We ran r2SCAN + Landauer transport on the MnP-type NiSi(010) / about 10 Å of melt-quenched TaN / MnP-type NiSi(010) junction (mean of 3 small samples, listed from the bottom up, close-packed rows parallel) (remark: this method missed its lab check on sharp joins of pure metals; a learned potential made the glass) and found that its resistance–area product (RA) is 5.52 fΩ m².
We ran TASK on ScOs2 in P63/mmc (remark: not checked against measurements) and found that its Fermi surface area (both spin channels included) is 28.1 Å⁻², its Fermi velocity averaged over the Fermi surface is 3.96 ×10⁵ m/s and its electronic density of states at the Fermi energy, N(EF) is 0.823 states/(eV atom).
We ran ωB97M-V/SMD//B3LYP-D4 with no outer waters on the CoCl₆³⁻ ion in water solution (singlet with an octahedral ligand arrangement) (remark: a closed shell was kept, though an open one is lower) and found that its intrinsic atomic orbital (IAO) charge of the Co atom is 1.15 e and its average intrinsic atomic orbital (IAO) charge per Cl ligand is -0.69 e.
We ran r²SCAN on a Zn atom (bonded to 4 O; 2.62 Å from the defect) at interstitial H (charge -1; as H on metal; nearest metals Zn at 1.7 Å, In at 1.8 Å, Zn at 2.6 Å, Ga at 3.2 Å and Zn at 3.2 Å) in a-In–Ga–Zn–O with cation ratio In:Ga:Zn = 1:1:4 (remark: such values missed their lab check; a learned potential made the glass; usually not the lowest form at this charge) and found that its ⁶⁷Zn C_Q is 20.7 MHz and its EFG asymmetry parameter η is 0.70.
When an In atom (bonded to 6 O at 2.01 to 2.29 Å) in non-crystalline InGaZnO₄ formed by cooling at 3 kelvin per picosecond (pristine structure from quench run 8) is calculated with r²SCAN (remark: such values missed their lab check, which had only other elements; a learned potential made the glass), the ¹¹⁵In NMR quadrupolar coupling parameter C_Q is -306 MHz and the EFG asymmetry parameter η is 0.20.
When the reaction Mo(cht)(CO)3 → Mo(cht)(CO)2* + CO* (Mo(cht)(CO)3 = tricarbonyl(cycloheptatriene)molybdenum) on bare (110) face of tungsten (1.13 nm² supercell) is calculated with r2SCAN+rVV10 (remark: not checked against measurements), the reaction energy from the separated reactants to the adsorbed products, with the surface annealed is -6.89 eV.
When the band of the torsion of OH bonded to Si (mixed with the bend of OH bonded to Hf; 2 modes per cell) at the reacting site after the step Hf-O-H* + SiCl4 → Hf-O-SiCl3* + HCl (earlier: HfCl4 binds at O-H and loses Cl as HCl, then H2O replaces the grafted group's Cl with OH, releasing HCl (three times)) on OH-terminated α-cristobalite SiO₂(101) with 4.9 single Si-OH groups per nm² (cell area 1.6 nm²) is calculated with r2SCAN+rVV10 (remark: such values missed their lab check in r2SCAN+rVV10; the product may have lower forms), the mean harmonic wavenumber weighted by IR intensity is 780 cm⁻¹ and the harmonic wavenumber ν̃ of the deuterated analogue (D instead of H) is 547 cm⁻¹.
We ran r2SCAN+rVV10//rev-vdW-DF2 on NH₂/RhSi(011) adlayer system with Si termination (MnP-type, b < a < c) (surface cell area 1.58 nm²) (remark: not checked against measurements; the surface itself rearranges; may be far too high, as forms that rebuild the surface were set aside) and found that its average formation energy per adsorbed species at 13.9 per square nanometre, relative to NH₃ and H₂ in the gas phase is -0.13 eV.
When gaseous AsS2 (name: arsenic disulfide) is calculated with binary-encounter-Bethe (BEB) theory on Hartree-Fock orbitals with an ωB97M-V threshold (remark: not checked against measurements; its ionization threshold is unsure), the total electron-impact ionization cross section at the peak is 10.7 Å² and the electron impact energy at maximum σ_ion is 59 eV.
When SiCl4 adsorbed on Ru(0001) is calculated with RPBE//rev-vdW-DF2 (remark: the same calculation in rev-vdW-DF2 missed its lab check), the adsorption energy E_ads (negative = bound) is 0.76 eV and the ΔEf (vs. HCl(g), SiH₄(g), H₂(g)) is -1.99 eV.
We ran BEEF-vdW on rescaled rev-vdW-DF2 geometries on N in place of one Ni atom 0.2 Å below the Al/Ni-terminated NiAl(110) surface (N relaxes off the site) (remark: the same calculation in rev-vdW-DF2 missed its lab check on pure metals) and found that its substitution energy of N for Ni (N referenced to gas-phase NH₃ minus 3/2 H₂, Ni to ferromagnetic bulk Ni) is 1.57 eV and its segregation energy ΔE_seg referenced to a like site 4.2 Å beneath the surface (negative values favour this site) is -0.89 eV.
We ran r2SCAN with HSE06 band edges on Pᵢ in B-Ta₂O₅ (remark: a lower state may be missing; an unsure finite-size correction; the host's gap is unsure) and found that its (5+/3+) transition level above the valence band is 3.14 eV and its (5+/3+) transition level below the conduction band is 1.60 eV.
We ran scalar-relativistic r2SCAN on an isolated pair of neutral Ar and Kr atoms (lowest electronic state found, classical scattering by the repulsive part of the potential, Ar striking Kr at rest, by laboratory energy) (remark: this method missed its lab check on noble gases' repulsion below 80 eV) and found that its Sn at 148 eV is 287 eV Å², its Sn at 443 eV is 483 eV Å², its Sn at 1477 eV is 757 eV Å² and its Sn at 4430 eV is 1090 eV Å².
We ran PBE0-D3(BJ)//ωB97X-D3(BJ) on the gas-phase dissociative ionization e⁻ + TaCl4(NEt2) → TaCl3(NEt2) + Cl⁺ + 2 e⁻ (remark: not checked against measurements) and found that its thermochemical threshold at 0 K is 16.74 eV.
We ran PBEsol at r2SCAN's lattice on the Be_C–O_C complex in C in Fd3̄m, cubic (charge -2, Cs symmetry, atom: the defect's Be, with 1 O and 3 C as neighbours) and found that its largest wavenumber from the one-atom partial Hessian (rest of the lattice frozen) is 989 cm⁻¹.
We ran transition-state theory on r2SCAN+rVV10 on tricarbonyl(trimethylenemethane)ruthenium adsorbed on a full inhibitor layer of 1-octanethiol (bound by OctSH → C8H17S* + ½ H2; 6.1 per nm²) on bare Cu(111) (1.48 nm² cell, gas at 10 Pa) (remark: not checked against measurements; with estimated vibrations) and found that its log10 θeq of the intact molecule at 250 °C, neglecting reactions is -11.5.
We ran scalar-relativistic Hartree-Fock on a free pair of neutral neon and iodine atoms (zero of energy at infinitely separated atoms, lowest electronic state obtained) (remark: not checked against measurements) and found that its interaction energy ΔE_int at 0.5 Å is 1036.0 eV, its interaction energy ΔE_int at 0.6 Å is 599.7 eV, its interaction energy ΔE_int at 0.7 Å is 372.7 eV, its interaction energy ΔE_int at 0.8 Å is 237.9 eV, its interaction energy ΔE_int at 0.9 Å is 148.7 eV and its interaction energy ΔE_int at 1 Å is 92.85 eV.
When H⁺ elimination from IrHCl₃⁺ in vacuum to yield IrCl₃ is calculated with ωB97M-V//ωB97X-D3(BJ) (remark: not checked against measurements), the dissociation energy D_0 is 6.79 eV.
We ran transition-state theory on r2SCAN+rVV10 (no better than guessing on published processes) on the initial uptake of HfCl4 after the inhibitor pyridine (100 Pa; a layer with a one-molecule gap in each cell wherever it stays) on bare Cu(111) versus amorphous TiO2 with 4.1 OH per nm² (precursor at 10 Pa) (remark: this method missed its lab check on sticking probabilities; first steps on ideal surfaces, not a film's selectivity; one patch of a glass that a learned potential made; the limits are for a further step that takes 1 s or no time; this approach missed its lab check on selectivity; uptake on Cu(111) is rough; uptake on TiO2 may be too high) and found that its log10 uptake-rate ratio, Cu(111) over TiO₂, at 150 °C (lower bound) is -7.9, its log10 uptake-rate ratio, Cu(111) over TiO₂, at 250 °C (lower bound) is -9.4, its log10 uptake-rate ratio, Cu(111) over TiO₂, at 350 °C (lower bound) is -7.2, its orders of magnitude by which uptake on Cu(111) is faster than on TiO₂ at 150 °C, upper limit is 0.0, its orders of magnitude by which uptake on Cu(111) is faster than on TiO₂ at 250 °C, upper limit is 0.0 and its orders of magnitude by which uptake on Cu(111) is faster than on TiO₂ at 350 °C, upper limit is 0.0.
When a freestanding (111)-oriented film of cubic ZrO₂ (P4̄3m, 2 cation layers thick) (zero adsorbate coverage) is calculated with r2SCAN on r2SCAN+rVV10 geometries (remark: not checked against measurements), the E_rel of the parent crystal (reference: bulk monoclinic P21/c) is 112.2 meV per cation.
When an O atom (neighbours Ga at 1.85 Å (which has 4 O), Ga at 1.86 Å (4 O), In at 2.30 Å (6 O); 2.38 Å from the defect) at an O vacancy (charge 0; the missing O was bonded to 1 In and 3 Ga; nearest metals Ga at 1.4 Å, Ga at 1.5 Å, Ga at 2.4 Å, In at 2.4 Å and Ga at 3.2 Å) in a-In–Ga–Zn–O with cation ratio In:Ga:Zn = 1:3:2 (broadened by 1 eV, energy scale aligned to the experimental peak of ZnO) is calculated with r2SCAN with half a core hole (remark: such values missed their lab check; a learned potential made the glass), the rising-edge energy at 0.25 Mb in the O K-edge absorption spectrum is 532.32 eV, the O K-edge XAS intensity-weighted average energy (IWAE, 528–548 eV) is 538.56 eV, the E_peak (O K-edge XAS, peak 1 of 3) is 535.8 eV, the O K-edge photoabsorption peak location (no. 2 of 3) is 537.8 eV and the oxygen K-edge NEXAFS peak position (3rd peak out of 3) is 545.1 eV.
When one Pt atom on free-standing monolayer 1H-WSe2 with a vacancy of one W and all its six Se neighbours (where it lands) is calculated with r2SCAN+rVV10 (remark: this method missed its lab check), the d⊥ from the sheet mid-plane is 0.01 Å.
When a 5-layer stack of WSe2 in AbA CaC AcA CaC AcA stacking (stacking order: bottom → top, anions: uppercase) is calculated with rev-vdW-DF2 (remark: not checked against measurements), the VBM relative to the vacuum level above is -5.090 eV and the EC − E_vac,top is -4.058 eV.
When L12 TaIr3 in Pm-3m is calculated with TASK (remark: not checked against measurements), the Fermi surface area (both spin channels included) is 22.3 Å⁻², the Fermi velocity averaged over the Fermi surface is 8.47 ×10⁵ m/s and the electronic density of states at the Fermi energy, N(EF) is 0.259 states/(eV atom).